DFT (PBEsol) gives Cl_S in PdBiS in P213, No. 198 (1 in 8) a substitution energy of 0.0 eV.